First-principles data

Q: What does PET-OMat-S (machine-learned potential) give for HfWTi3C5 (space group #160)?
A: The softest optical mode frequency at q = 0 (negative if unstable) is 81.91 cm⁻¹.

Task: estimate the DFT (r2SCAN) result for a freestanding sheet of BiTeI (isotropic in-plane strain of +2%).
Answer: softest optical mode frequency at q = 0 (negative if unstable) 57.51 cm⁻¹